First-principles data

The reaction [C4H11O3P]* + Ru(tmm)(CO)3 → [C4H11O3P]Ru(tmm)(CO)2* + CO (Ru(tmm)(CO)3 = tricarbonyl(trimethylenemethane)ruthenium) at a full inhibitor layer of butylphosphonic acid (bound by BuPO3H2 + OH* → PC4H10O3* + H2O; 3.3 per nm²) on non-crystalline HfO2 with 6.7 surface OH groups per square nanometer (1.19 nm² supercell, gas pressure 10 Pa) was studied in transition-state theory on optB88-vdW//r2SCAN+rVV10 (remark: not checked against measurements; one patch of a glass that a learned potential made; with estimated vibrations), where its Arrhenius activation energy of the reaction from the adsorbed state at 250 °C equals 2.24 eV, its common logarithm of the forward reaction rate coefficient (per second, from the adsorbed state) at 250 °C equals -8.4, its base-10 logarithm of the reverse rate coefficient in s⁻¹ at 250 °C equals 9.0, its Arrhenius desorption energy E_des of the gaseous product, T = 250 °C equals 0.14 eV, its log10 k_des (k_des in s⁻¹) for the gaseous product at 250 °C equals 12.5 and its log10 of the reaction probability at 250 °C equals -19.6.

Within rev-vdW-DF2//r2SCAN+rVV10, the reaction [C6H6N]* + Mo(PhEt)2 → [C6H6N]Mo(PhEt)* + PhEt (Mo(PhEt)2 = bis(ethylbenzene)molybdenum) at a full inhibitor layer of aniline (bound by aniline + OH* → C6H6N* + H2O; 4.5 per nm²), less one molecule per cell, on non-crystalline Al2O3 with 7.2 surface OH groups per square nanometer (lateral cell area: 1.11 nm²) (remark: not checked against measurements; from a constrained structure, not a true saddle; one patch of a glass that a learned potential made; the constraint may raise the top; the slab has a lower form) is found to have a ΔE_TS (vs. separated reactants) of 3.13 eV and an E_TS − E_IS, with the adsorbed state as initial state (IS) of 3.91 eV.

Within rev-vdW-DF2//r2SCAN+rVV10, (cyclopentadienyl)tris(dimethylamido)hafnium adsorbed on a full inhibitor layer of acetic acid (bound by AcOH + OH* → C2H3O2* + H2O; 3.4 per nm²), less one molecule per cell, on non-crystalline SiO2 with 4.1 surface OH groups per square nanometer (lateral cell area: 1.45 nm²) (remark: not checked against measurements; one patch of a glass that a learned potential made; the slab has a lower form) is found to have an energy of molecular adsorption, with negative values meaning bound of -0.80 eV.

Within RPBE//rev-vdW-DF2, the surface reaction Rh(CH2CHCH2)(CO)2* → Rh(CH2CCH2)(CO)2* + H* on the Si-terminated MnP-type RhSi(011) surface (axes b < a < c) (remark: this method puts whole depositions too far uphill) is found to have a reaction energy with each species adsorbed separately of -0.14 eV.